Simulation summary

Within DFT-PBE, the (1 0 0) face of As2 Pd2 Sr1 (space group P4/nmm) (6.7 Å thick) is found to have a work function of 4.00 eV. Within DFT-PBEsol, a (001) film of VNi2 (about 8 Å thick) is found to have a density of states within about 0.2 eV of the Fermi level of 1.411 states/eV per atom.